Simulation summary

With r2SCAN meta-GGA, we obtain for a neutral missing Ca atom in ordered Sr0.5Ca0.5TiO3 (space group I-42m) (simulation box of 40 atoms) a mean outward relaxation of the nearest neighbours around the defect of 0.181 Å and a max. displacement of host atoms of 0.233 Å.
Calculations on neutral Zn on the Mg site in ordered Mg0.5Zn0.5Ga2O4 (space group R3m) (simulation box of 56 atoms) with r2SCAN meta-GGA yield a mean outward relaxation of the nearest neighbours around the defect of 0.026 Å and a max. displacement of host atoms of 0.028 Å.
With r2SCAN meta-GGA, we obtain for a neutral missing Ba atom in Ba2ZrFeO6 (space group I4/mmm) (simulation box of 30 atoms) a mean outward relaxation of the nearest neighbours around the defect of 0.039 Å and a max. displacement of host atoms of 0.150 Å.
With r2SCAN meta-GGA, we obtain for a neutral missing Sr atom (5-fold site) in Sr2ScO3F (space group P4/nmm) (simulation box of 28 atoms) a mean outward relaxation of the nearest neighbours around the defect of 0.170 Å and a max. displacement of host atoms of 0.222 Å.
Calculations on a neutral Al-on-Mg antisite in Mg3Y3Zn2Al (space group P31m) (27-atom cell) with r2SCAN meta-GGA yield a mean outward relaxation of the nearest neighbours around the defect of -0.030 Å and a max. displacement of host atoms of 0.113 Å.
Calculations on a neutral Sb vacancy in Hf3Zr3NiSb2 (space group P31m) (27-atom cell) with r2SCAN meta-GGA yield a mean outward relaxation of the nearest neighbours around the defect of -0.024 Å and a max. displacement of host atoms of 0.081 Å.
With r2SCAN meta-GGA, we obtain for a neutral La-on-Pd antisite (9-fold site) in LaPdTl (space group P31m) (27-atom cell) a mean outward relaxation of the nearest neighbours around the defect of 0.135 Å and a max. displacement of host atoms of 0.277 Å.
With DFT (PBEsol), we obtain for neutral Au on the Al site (next to 2 Al) in La3AuAl3 (space group C2/m) (simulation box of 42 atoms) a mean outward relaxation of the nearest neighbours around the defect of -0.018 Å and a max. displacement of host atoms of 0.076 Å.
Calculations on neutral Zn on the Y site in Mg3Y3AgZn2 (space group P31m) (simulation box of 27 atoms) with r2SCAN meta-GGA yield a mean outward relaxation of the nearest neighbours around the defect of -0.063 Å and a max. displacement of host atoms of 0.153 Å.
With r2SCAN+rVV10, we obtain for a neutral missing Sb atom (site 2 of 3) in Sn2BiSb3Te8 (space group Cm) (simulation box of 42 atoms) a mean outward relaxation of the nearest neighbours around the defect of 0.050 Å and a max. displacement of host atoms of 0.291 Å.
With r2SCAN meta-GGA, we obtain for a neutral Y-on-Al antisite in YCu3Al2 (space group Cmcm) (24-atom cell) a mean outward relaxation of the nearest neighbours around the defect of 0.208 Å and a max. displacement of host atoms of 0.542 Å.
With r2SCAN meta-GGA, we obtain for a neutral Fe vacancy in FeIrGa (space group P-62m) (27-atom cell) a mean outward relaxation of the nearest neighbours around the defect of -0.028 Å and a max. displacement of host atoms of 0.176 Å.
With r2SCAN meta-GGA, we obtain for a neutral Ca vacancy in CaLaCo4P4 (space group P4/mmm) (40-atom cell) a mean outward relaxation of the nearest neighbours around the defect of -0.025 Å and a max. displacement of host atoms of 0.039 Å.
Calculations on a neutral missing Cd atom (site 4 of 8) in ordered CdSe0.625Te0.375 (space group Pm) (simulation box of 32 atoms) with r2SCAN meta-GGA yield a mean outward relaxation of the nearest neighbours around the defect of -0.222 Å and a max. displacement of host atoms of 0.313 Å.
With r2SCAN meta-GGA, we obtain for neutral Ga on the Mg site (next to 2 Ga and 10 Mg) in Mg14GaSn (space group P-6m2) (simulation box of 32 atoms) a mean outward relaxation of the nearest neighbours around the defect of -0.036 Å and a max. displacement of host atoms of 0.093 Å.
With r2SCAN meta-GGA, we obtain for a neutral Al-on-Y antisite (next to 5 Ag, 3 Al and 6 Y) in Y3Ag2Al (space group P-3m1) (36-atom cell) a mean outward relaxation of the nearest neighbours around the defect of -0.171 Å and a max. displacement of host atoms of 0.426 Å.
Calculations on neutral Au on the In site in Ca3Au2AgIn3 (space group P31m) (simulation box of 27 atoms) with r2SCAN meta-GGA (remark: doubtful: the result may have an error that comes from the set-up or the analysis) yield a mean outward relaxation of the nearest neighbours around the defect of 0.018 Å.
Calculations on a neutral missing Sr atom (5-fold site) in strontium tin oxide (space group C2221) (simulation box of 40 atoms) with r2SCAN meta-GGA yield a mean outward relaxation of the nearest neighbours around the defect of 0.185 Å and a max. displacement of host atoms of 0.544 Å.
With r2SCAN meta-GGA, we obtain for a neutral missing N atom (site 4 of 7) in Y2Sc4InN7 (space group Imm2) (simulation box of 28 atoms) a mean outward relaxation of the nearest neighbours around the defect of 0.100 Å and a max. displacement of host atoms of 0.124 Å.
With r2SCAN meta-GGA, we obtain for neutral Cu on the Hf site in Cu2HfSSe2 (space group P-1) (simulation box of 24 atoms) a mean outward relaxation of the nearest neighbours around the defect of -0.003 Å and a max. displacement of host atoms of 0.410 Å.
Calculations on neutral Sb on the In site (next to 4 Sb) in ordered In0.5Al0.5As0.25Sb0.75 (space group P3m1) (simulation box of 32 atoms) with r2SCAN meta-GGA yield a mean outward relaxation of the nearest neighbours around the defect of 0.140 Å and a max. displacement of host atoms of 0.192 Å.
With r2SCAN meta-GGA, we obtain for neutral Ga on the Sc site in ScNi4Ga (space group Cmmm) (simulation box of 36 atoms) a mean outward relaxation of the nearest neighbours around the defect of -0.020 Å and a max. displacement of host atoms of 0.150 Å.
Calculations on a neutral missing Sc atom (4-fold site) in Sc5Si2Sb (space group Fmmm) (simulation box of 32 atoms) with r2SCAN meta-GGA yield a mean outward relaxation of the nearest neighbours around the defect of 0.119 Å and a max. displacement of host atoms of 0.136 Å.
Calculations on neutral Rh on the Si site in YRh4Si2 (space group P42/mnm) (simulation box of 28 atoms) with r2SCAN meta-GGA yield a mean outward relaxation of the nearest neighbours around the defect of 0.071 Å and a max. displacement of host atoms of 0.135 Å.